Computed values

formula & symmetry & system & theory & result \\
\hline
Zr25Te48 & P-31m & - & r²SCAN & shear modulus 18 GPa; Young's modulus 43 GPa \\
Zn3SbTe2 & Cc & (13-3) face & r2SCAN+rVV10 & surface energy 0.44 J/m2 \\
MoSi2CN3 & Pnma & - & r²SCAN & magnetic moment 0.00 μB/atom \\
Lu15BiO24 & R-3 & - & the study of doping limits (r2SCAN, against HSE06's band edges) & p-type doping limit above the valence-band top 0.59 eV; n-type doping limit below the conduction-band bottom 1.91 eV \\
LiIn5Se4S4 & F-43m & - & r2SCAN+rVV10 & volume 23.7 Å³/atom \\
FeSi15H14 & P1 & Mn on Fe's site & the study of a defect (r2SCAN, along one configuration coordinate) & room-temperature width of the acceptor's emission band 0.41 eV; defect's Huang-Rhys factor 7.4 \\
Ag7V8O24 & C2 & - & r²SCAN & shear modulus 10 GPa; Young's modulus 28 GPa \\
Sc3SiB6 & Pmma & - & r²SCAN & formation energy -0.75 eV/atom \\
Dy15AsO24 & R3 & - & HSEsol & density 8.29 g/cm³; energy above competing phases 44 meV/atom \\
Pt2Br3F5 & P2_1 & - & HSE06 & calculated least direct gap 2.60 eV; calculated band gap with spin-orbit coupling 2.38 eV \\
AlB2-type CrB2 & P6/mmm & - & r²SCAN & mean surface energy of the equilibrium shape 2.18 J/m²; flatness of the equilibrium shape 1.1; elongation of the equilibrium shape 1; sphericity of the equilibrium shape 0.90; formation energy of a 5 nm particle -0.209 eV per atom \\
MgZnTe2 & I-42d & Li_Mg defect & r2SCAN, against HSE06's band edges & dopant acceptor level above the valence-band top 0.33 eV; defect's deepest level, from the nearer band edge 0.33 eV \\
KYNb2Cl12 & P4/mcc & - & HSE06 & calculated band gap 2.56 eV \\
Tl2TiO5 & C2/m & - & r²SCAN & hole self-trapping energy 0.38 eV; depth of the self-trapped hole's level 1.02 eV \\
Ba4Zn4Ge19 & I-42m & (111) face & r²SCAN & surface energy 0.74 J/m2 \\
MgAu2Ga & P6_3/mmc & (11-22) face & r²SCAN & surface energy 1.03 J/m2 \\
PtSi2 & Cmce & - & r²SCAN & formation energy -0.33 eV/atom \\
Ga2SbS2 & P-3 & - & HSE06 & calculated band gap 1.49 eV \\
bismuth orthosilicate (Bi4Si3O12) & I-43d & - & r2SCAN+rVV10 & shear modulus 58 GPa; Young's modulus 137 GPa \\
Mg2Sc2Zr6C3N7 & Cmmm & - & r²SCAN & magnetic moment 0.00 μB/atom \\
SrCdB8O14 & Pm & - & r²SCAN & volume 8.2 Å³/atom \\
Mg6B14O26(SO4) & R3 & - & r²SCAN & flatness of the equilibrium shape 1 \\
Bi2AlRhO6 & R3 & - & HSE06 & magnetic moment 0.00 μB/atom \\
VF4 & C2/c & - & r2SCAN+U+rVV10 & bulk modulus 26 GPa \\
MoGe2 & P6222 & - & r²SCAN & formation energy -0.05 eV/atom \\
Pd2AlTe & P4/nmm & (001) face & r²SCAN & surface energy 0.12 J/m2 \\
Hf2ZrN4 & I-42d & - & r²SCAN & volume 10.9 Å³/atom \\
CsTl3Mo2O8 & P-3m1 & - & r2SCAN+rVV10 & density-of-states mass of the electrons 3.31 mₑ; density-of-states mass of the holes 5.47 mₑ; electrons' least distance to the next band, among the states near their edge 0.10 eV; electron mass in the lightest direction 1.01 mₑ; electron mass in the heaviest direction 1.20 mₑ; distance from the electrons' edge to the other spin's 0.00 eV \\
CuZnGa2Al(NH3)Se5S & Pmn2_1 & - & rev-vdW-DF2 & density 4.26 g/cm³; energy above competing phases 55 meV/atom \\
Ca2Al2Ge2Te & R-3m & - & r²SCAN & density 3.96 g/cm³; energy above competing phases 24 meV/atom; cohesive energy 3.92 eV/atom \\
Ru4ZnSi3 & P4/mmm & - & r²SCAN & formation energy -0.54 eV/atom \\
SrZnAlF7 & C2/c & - & r²SCAN & bulk modulus 81 GPa \\